Simulation summary

N2O in Pnma
functional: HSE06+D3
volume: 16.1 Å³/atom

U4B3C5 in Pmm2, #25, +2.4% strain applied along the [100] axis
functional: PET-MAD-S 1.6 (machine-learned potential)
volume: 11.5 Å³/atom